Computed values

Pt3TeSe2S3 (space group Cm) by vdW-DF-C09 (remark: doubtful: it includes the strain energy of another functional's geometry) => formation energy referenced to the Cm phases of Pt3TeS5 and Pt3TeSe5 -1.086 meV/atom